Computed values

rVV10 run on SrRu₂O₆ (space group P3̄1m), Si on the O site, 5.56% Si (remark: doubtful: a missing or small moment may come from starting with too little spin, or none) finished: net spin moment of the cell = 0.001 μB, largest spin moment on one atom = 0.002 μB
TASK run on ZrBi(001) slab (space group P2₁3), 11.5 Å film finished: density of states within about 0.4 eV of the Fermi level = 0.515 states/eV per atom
HSE06 run on Zr4InC2S (space group P-6m2) finished: density of states within about 0.4 eV of the Fermi level = 0.203 states/eV per atom
PBEsol run on Ba₂In₃Bi₂(100) slab (space group C2/m), 5.8 Å film finished: theoretical band gap = 0.0 eV
HSE06 run on BaAg4As2 (space group P42/mnm), S substituting for As, 1 in 8 finished: density of states within about 0.4 eV of the Fermi level = 0.147 states/eV per atom
HISS run on YbMn2Ge2 (space group I4/mmm), (100) surface, 5.8 Å film (remark: doubtful: it includes the strain energy of another functional's geometry) finished: surface energy = 1.3 J/m2
r²SCAN run on BaSe₂S(100) slab (space group P4̄2₁m), 3.5 Å film finished: electron affinity = 3.3 eV
r²SCAN run on PtPdAg₁₄ (space group Amm2) finished: density of states within about 0.4 eV of the Fermi level = 0.294 states/eV per atom
PBEsol run on Mn2Fe (space group C2/m) finished: lattice constant a = 8.906 Å, lattice constant b = 2.438 Å, lattice constant c = 5.768 Å, density = 9.056 g/cm³, mean distance to the nearest neighbour = 2.383 Å, β of the conventional cell = 104.0 °
N12 run on Sc₃Pd₂(110) slab (space group P4/mmm), 9.2 Å film finished: work function = 3.1 eV
r2SCAN+D3(BJ) run on Mg₄IrRh₃(101̄0) slab (space group R3̄m), 6.3 Å film finished: density of states within about 0.2 eV of the Fermi level = 0.724 states/eV per atom
PBEsol run on BiTaO4 (space group P-1), Ru substituting for Ta (site 1 of 2), 1 in 4 finished: substitution energy = 7.4 eV
PBEsol run on ZrFe₄SiGe (space group Cmmm) finished: density = 7.825 g/cm³, mean distance to the nearest neighbour = 2.369 Å, lattice constant a = 9.676 Å, lattice constant b = 9.818 Å, lattice constant c = 3.711 Å, mean distance from Si to its 6 nearest neighbours = 2.309 Å
MS-PBEl run on NaLaOsH₆ (space group F4̄3m), Mg on the Na site, 1 in 8 (remark: doubtful: it includes the strain energy of another functional's geometry) finished: substitution energy = 1.5 eV
HSE06 run on ordered Ba₁.₅Ca₀.₅Ag₂SeTeF₂ (space group I4mm) finished: theoretical band gap = 1.9 eV
PBEsol run on AuNiBi₂ (space group P3̄m1), neutral Bi-on-Ni antisite defect, 36-atom cell, from the pure elements (remark: doubtful) finished: defect formation energy = 1.8 eV
PBEsol run on Ta₂Nb₂Ru (space group I4/mmm), Sc on the Ta site, 1 in 10 finished: substitution energy = 0.1 eV
MS1 run on Ba₂SrB₂O₆ (space group R3̄m), Si on the B site, 1 in 8 finished: net spin moment of the cell = 1 μB, largest spin moment on one atom = 0.146 μB
OFR2 run on Ca2Ag (space group I4/mcm), (101) surface, 12.2 Å film (remark: doubtful) finished: density of states within about 0.2 eV of the Fermi level = 0.789 states/eV per atom
HSE06 run on LaCN₂F(110) slab (space group P2₁/m), 6.3 Å film (remark: doubtful: the cells may differ in a second way, such as a distortion that only some of them made, so their differences needn't come from the stated change) finished: theoretical band gap = 4.8 eV
BEEF-vdW run on SnSi (space group P21) (remark: doubtful: it includes the strain energy of another functional's geometry) finished: energy of formation = 0.3 eV/atom
PBEsol run on Sc₂AgGa (space group Fm3̄m), neutral Ag-on-Sc antisite defect, 32-atom cell, from the pure elements finished: defect formation energy = 1.0 eV
LDA run on CaRhP(100) slab (space group I4₁md), 8.2 Å film (remark: doubtful: it includes the strain energy of another functional's geometry) finished: surface energy = 1.4 J/m2
LDA run on PbCd2ZnSe4 (space group Cm), (010) surface, 6.4 Å film finished: ionization energy = 5.4 eV
vdW-DF-cx run on Sn4GeSi3 (space group Amm2), neutral Ge-on-Si antisite (next to 2 Si and 2 Sn), 32-atom cell, from the pure elements (remark: doubtful: it includes the strain energy of another functional's geometry) finished: defect formation energy = -0.1 eV
PBEsol run on La₂Au₄Ag₃, (001)-oriented film, about 7 Å thick (on the ordered crystal's own axes), with Cu for the outermost Au finished: work function = 3.5 eV
PBEsol run on Hf₄SiP (space group P4/mcc), Ta on the Hf site, 1 in 16 finished: density of states within about 0.4 eV of the Fermi level = 0.422 states/eV per atom
PBEsol run on Cd3Zn2Te4Se (space group Cm) finished: volume = 30 Å³/atom
r²SCAN run on Nb₂VC₂, (001)-oriented film, about 11 Å thick (on the ordered crystal's own axes), with Ta for the outermost V finished: density of states within about 0.2 eV of the Fermi level = 0.567 states/eV per atom
r2SCAN+SOC run on A15 V₃Au, Cd on the vanadium site, 1 in 24 finished: density of states within about 0.4 eV of the Fermi level = 1.217 states/eV per atom
PBEsol run on LaAuN (space group P4/nmm), (100) surface, 7.3 Å film finished: work function = 3.1 eV
optB86b-vdW run on ordered Cs₁.₅K₀.₅AgSb₀.₅As₀.₅ (space group Pm) finished: energy of formation = -0.4 eV/atom